Computed values

Ca2Pb4Se3S3 (space group P2/m) by PBEsol (remark: doubtful) => ⟨ε∞⟩ 10.65, orientationally averaged refractive index in the long-wavelength limit 3.264
ZnSnO3 (space group R32) by PBEsol (remark: doubtful) => ⟨ε∞⟩ 4.868, orientationally averaged refractive index in the long-wavelength limit 2.206
half-Heusler ZrNiSn (space group F-43m) by PBEsol (remark: doubtful) => ⟨ε∞⟩ 21.65, orientationally averaged refractive index in the long-wavelength limit 4.653
cubic NaBa2O6Br (space group Fm-3m), on the lattice of NaBa2O6I by PBEsol (remark: doubtful) => ⟨ε∞⟩ 4.030, orientationally averaged refractive index in the long-wavelength limit 2.007
orthorhombic YTa3O9 (space group Pnma), on the lattice of LaTa3O9 by r²SCAN => ⟨ε∞⟩ 5.074, orientationally averaged refractive index in the long-wavelength limit 2.252
monoclinic KInAs (space group C2/m) by PBEsol (remark: doubtful) => ⟨ε∞⟩ 10.17, orientationally averaged refractive index in the long-wavelength limit 3.188
LiScBi2O6 (space group R3) by PBEsol (remark: doubtful) => ⟨ε∞⟩ 6.838, orientationally averaged refractive index in the long-wavelength limit 2.615
rhombohedral Ti2PtNiSi2 (space group R3m) by PBEsol (remark: doubtful) => ⟨ε∞⟩ 20.13, orientationally averaged refractive index in the long-wavelength limit 4.487
cubic MgNbRuAl (space group F-43m) by PBEsol (remark: doubtful) => ⟨ε∞⟩ 30.01, orientationally averaged refractive index in the long-wavelength limit 5.478
orthorhombic Au2SiSe3 (space group Cmc21) by PBEsol (remark: doubtful) => ⟨ε∞⟩ 8.292, orientationally averaged refractive index in the long-wavelength limit 2.880
PdTeO3 (space group P21/m) by N12 (remark: doubtful) => ⟨ε∞⟩ 6.601, orientationally averaged refractive index in the long-wavelength limit 2.569
CsHgSbCl6 (space group P312) by PBEsol => ⟨ε∞⟩ 3.283, orientationally averaged refractive index in the long-wavelength limit 1.812, refractive index difference ne − no -0.216, softest optical mode frequency at q = 0 (negative if unstable) 17.25 cm^-1
MgTiO3 (space group Cmcm) by PBEsol => ⟨ε∞⟩ 5.756, orientationally averaged refractive index in the long-wavelength limit 2.399; vs experiment: MgTiO3 (geikielite (hexagonal), R-3): refractive index 2.19 (mean index)
tetragonal NaLiHgTe2 (space group I-4m2) by r²SCAN (remark: doubtful) => ⟨ε∞⟩ 7.842, orientationally averaged refractive index in the long-wavelength limit 2.800
monoclinic Cs2PdHg2Cl8 (space group C2/m) by PBEsol => ⟨ε∞⟩ 3.418, orientationally averaged refractive index in the long-wavelength limit 1.849
tetragonal ZnCd4Se5 (space group I-4) by PBEsol (remark: doubtful) => ⟨ε∞⟩ 8.657, orientationally averaged refractive index in the long-wavelength limit 2.942
monoclinic PtSeBr (space group C2/m) by HLE16 => ⟨ε∞⟩ 7.329, orientationally averaged refractive index in the long-wavelength limit 2.707
rhombohedral AlGaS3 (space group R3m) by N12 => ⟨ε∞⟩ 7.216, orientationally averaged refractive index in the long-wavelength limit 2.686
tetragonal ZrSiSe4 (space group I41/amd) by PBEsol (remark: doubtful) => ⟨ε∞⟩ 12.42, orientationally averaged refractive index in the long-wavelength limit 3.524
RbAs4N3O6 (space group P6/mmm) by SOGGA => ⟨ε∞⟩ 3.573, photon energy at which the absorption coefficient reaches 10 μm⁻¹ 3.834 eV, reflectivity at 589 nm 13.01 %, real part of the complex refractive index at 589 nm 2.129, Im(ñ) at 589 nm 0.000, real part of the complex refractive index at 193 nm 2.025
tetragonal CaBi2S4 (space group I422) by AK13 => ⟨ε∞⟩ 8.918, orientationally averaged refractive index in the long-wavelength limit 2.986
Be2Ge2P3As (space group C2) by PBEsol (remark: doubtful) => ⟨ε∞⟩ 11.33, orientationally averaged refractive index in the long-wavelength limit 3.366
orthorhombic InAl2As3 (space group Imm2), -1% uniaxial strain along [001] by PBEsol (remark: doubtful) => ⟨ε∞⟩ 10.90, orientationally averaged refractive index in the long-wavelength limit 3.302
trigonal RbLiPtF6 (space group P-31c) by PBEsol => ⟨ε∞⟩ 2.207, orientationally averaged refractive index in the long-wavelength limit 1.486, refractive index difference ne − no -0.046